TiSiC<sub>2</sub> [P3m1, #156], substitutional phosphorus on the carbon site (PC) (site 6 of 8), site fraction 1/24 by GGA-PBE => net spin magnetic moment per cell 0.989 Bohr magnetons, largest local spin magnetic moment μ<sub>spin</sub> 0.185 Bohr magnetons
Al3NAs2 [I-4m2], Si substituting for As, 1 in 10 by GGA-PBEsol (remark: doubtful) => net spin magnetic moment per cell 0.361 Bohr magnetons, largest local spin magnetic moment μ<sub>spin</sub> 0.046 Bohr magnetons
GeSiN<sub>2</sub>O [Cm, #8], neutral germanium vacancy (VGe), 35-atom supercell, -1.5% in-plane biaxial strain, (001)-oriented in the ordered crystal's frame by r²SCAN (remark: doubtful) => net spin magnetic moment per cell 2 Bohr magnetons, largest local spin magnetic moment μ<sub>spin</sub> 0.591 Bohr magnetons
MgZnO2 [P3m1], Ga substituting for Zn (site 3 of 3), 16.7% Ga by HSE (remark: doubtful) => net spin magnetic moment per cell 0.279 Bohr magnetons, largest local spin magnetic moment μ<sub>spin</sub> 0.092 Bohr magnetons
zircon-type thorium germanate, substitutional lanthanum on the thorium site (LaTh), site fraction 1/6 by r²SCAN => net spin magnetic moment per cell 1 Bohr magnetons, largest local spin magnetic moment μ<sub>spin</sub> 0.084 Bohr magnetons
SnGe2Si3N8 [Pm], Bi substituting for Ge (site 1 of 2), 1 in 4 by GGA-PBE (remark: doubtful) => net spin magnetic moment per cell 0.125 Bohr magnetons, largest local spin magnetic moment μ<sub>spin</sub> 0.037 Bohr magnetons
GaAl3O6 [R3], Zn substituting for Al (site 3 of 3), 1 in 12 by DFT-LDA => net spin magnetic moment per cell 0.999 Bohr magnetons, largest local spin magnetic moment μ<sub>spin</sub> 0.128 Bohr magnetons
HfSi<sub>7</sub>C<sub>8</sub> [Pm, #6], neutral carbon vacancy (VC) (site 7 of 8), supercell of 32 atoms by rVV10 (remark: doubtful: the moment doesn't fit the electron count, so bands are partly filled on this k-mesh) => net spin magnetic moment per cell 0.620 Bohr magnetons, largest local spin magnetic moment μ<sub>spin</sub> 0.098 Bohr magnetons
cubic aluminium phosphide, substitutional mercury on the aluminum site (HgAl), site fraction 1/27 by GGA-PBE (remark: doubtful) => net spin magnetic moment per cell 0.239 Bohr magnetons, largest local spin magnetic moment μ<sub>spin</sub> 0.018 Bohr magnetons
Mg<sub>5</sub>ZnO<sub>6</sub> [P31m, #157], neutral magnesium vacancy (VMg) (site 2 of 2), supercell of 36 atoms by GGA-PBEsol => net spin magnetic moment per cell 2 Bohr magnetons, largest local spin magnetic moment μ<sub>spin</sub> 0.294 Bohr magnetons
ordered Zr<sub>0.25</sub>Ti<sub>0.75</sub>O<sub>2</sub> [Cmmm, #65], neutral oxygen vacancy (VO) (site 2 of 3), supercell of 24 atoms by GGA-PBEsol (remark: doubtful) => net spin magnetic moment per cell 0.227 Bohr magnetons, largest local spin magnetic moment μ<sub>spin</sub> 0.106 Bohr magnetons
ordered In<sub>0.5</sub>Ga<sub>0.5</sub>S [P-6m2, #187], substitutional phosphorus on the sulfur site (PS) (next to 3 Ga), 6.25% P-doped by PBE+D3 (remark: doubtful: the moment doesn't fit the electron count, so bands are partly filled on this k-mesh) => net spin magnetic moment per cell 0.555 Bohr magnetons, largest local spin magnetic moment μ<sub>spin</sub> 0.083 Bohr magnetons
Cu<sub>2</sub>Bi<sub>2</sub>Al<sub>2</sub>S<sub>3</sub>Cl<sub>8</sub> [P6<sub>3</sub>/m, #176], substitutional lead on the bismuth site (PbBi), site fraction 1/4 by PBE+D3 (remark: doubtful) => net spin magnetic moment per cell 0.100 Bohr magnetons, largest local spin magnetic moment μ<sub>spin</sub> 0.025 Bohr magnetons
TaNbO5 [C2/m], neutral O vacancy (site 3 of 4), 28-atom cell by GGA-PBE (remark: doubtful: the moment doesn't fit the electron count, so bands are partly filled on this k-mesh) => net spin magnetic moment per cell 1.754 Bohr magnetons, largest local spin magnetic moment μ<sub>spin</sub> 0.413 Bohr magnetons
ordered MoSe<sub>0.5</sub>Te<sub>1.5</sub> [P3m1, #156], neutral tellurium vacancy (VTe) (site 2 of 6), supercell of 36 atoms by HSE06@PBE => net spin magnetic moment per cell 2 Bohr magnetons, largest local spin magnetic moment μ<sub>spin</sub> 0.586 Bohr magnetons
ordered In<sub>0.6</sub>Ga<sub>0.2</sub>Al<sub>0.2</sub>Sb [R3m, #160], neutral gallium antisite on the antimony site (GaSb) (site 4 of 5), supercell of 40 atoms by r2SCAN+D3(BJ) (remark: doubtful: the moment doesn't fit the electron count, so bands are partly filled on this k-mesh) => net spin magnetic moment per cell 0.855 Bohr magnetons, largest local spin magnetic moment μ<sub>spin</sub> 0.069 Bohr magnetons